First-principles data

According to transition-state theory on r2SCAN+rVV10, butanethiol adsorbed on amorphous HfO2 with 6.7 OH/nm² (lateral cell area: 1.19 nm²) (remark: not checked against measurements; one patch of a glass that a learned potential made) has an activation energy of non-dissociative desorption at 250 °C (Arrhenius) of 0.99 eV, a log10 of the pre-exponential factor for molecular desorption in s⁻¹ at 250 °C of 17.9, a base-10 logarithm of the rate constant for desorption of the intact molecule in s⁻¹ at 150 °C of 6.0, a base-10 logarithm of the rate constant for desorption of the intact molecule in s⁻¹ at 250 °C of 8.3, a base-10 logarithm of the rate constant for desorption of the intact molecule in s⁻¹ at 350 °C of 9.8 and a base-10 logarithm of the rate constant for desorption of the intact molecule in s⁻¹ at 450 °C of 10.9.

At the optB88-vdW//rev-vdW-DF2 level, the reaction HCOOH* → HCOO* + H* on Mo(110) precovered with 2.3 (Cp) per nm² (1.75 nm² cell) (remark: the same calculation in rev-vdW-DF2 missed its lab check on clean surfaces' barriers; any barrier to entering the layer is left out) shows a transition-state energy relative to the gas-phase reactant of -1.12 eV.

According to r2SCAN+rVV10//PBE0-D3(BJ), the gas-phase reaction AlH2(N(CH3)2) → AlH3 + CH3NCH2 (remark: the same calculation in ωB97M-V missed its lab check on main-group barriers; the saddle lies below the separated products) has an activation enthalpy ΔH‡ at 298 K, one step of 142.9 kJ/mol.

According to rev-vdW-DF2//r2SCAN+rVV10, the etch step *TiF2 + *F → TiF3(g) (the Ti is an adatom, and takes F from the terrace) on Ti(0001) with 3.4 F/nm² on the terrace (lateral cell area of 1.19 nm²) (remark: not checked against measurements; a higher saddle may lie on the way; its electronic state is in doubt; r2SCAN+rVV10's magnetism here may be an artefact; the open-shell product is less sure; the saddle may be that of another motion) has an effective barrier including desorption, defined as the largest rise from any state to a later state of 4.21 eV.

According to rev-vdW-DF2 on r2SCAN+rVV10 geometries, one Sn atom on free-standing monolayer h-BN with a six-atom hole (one ring) (remark: not checked against measurements; leaving the opening costs more) has a through-plane migration barrier across the sheet from the landing site of 0.03 eV.

According to HSE06, Hg on Si's site in 4H-SiC (space group P63mc) (on the hexagonal site of Si, net spin 1 μB at charge -1 and 0 μB at charge -2) (remark: such energies were too low in their lab check) has an Eem^vert (e⁻ capture, initial q = -1) of 1.29 eV, a vertical electron photoionization energy of the defect in charge state -2 of 1.87 eV, a vertical emission energy for radiative capture of a hole by the defect in charge state -2 of 1.27 eV and a vertical excitation energy from the VBM to the defect level, initial charge state -1 of 1.85 eV.

At the r2SCAN + transition-state theory with a kT/h prefactor level, an O vacancy near the interface of HfO2/SiO2 on Si0.75Ge0.25(001) strained to Si (0.3 Å into the Si0.75Ge0.25 from interface 1, the upper (001) face of Si0.75Ge0.25 against SiO2, total charge 0, reaction: Si-Si + NH3 → Si-NH2 + H-Si) (remark: one path at one site in one model; not checked against measurements) shows a base-10 logarithm of the zero-point-corrected forward rate in s⁻¹ at 125 °C of -32.1, a base-10 logarithm of the zero-point-corrected forward rate in s⁻¹ at 400 °C of -13.5, a log10 of the ZPE-corrected reverse rate constant in s⁻¹ at 125 °C of -3.4 and a log10 of the ZPE-corrected reverse rate constant in s⁻¹ at 400 °C of 3.5.

According to rev-vdW-DF2, TiI4 on Si-precovered (8.8 nm⁻²), Si-terminated C54-TiSi2(111) (simulation cell of 1.36 nm² in the surface plane) (remark: this method missed its lab check on clean surfaces) has an adsorption energy, with more negative values meaning stronger binding of -0.93 eV.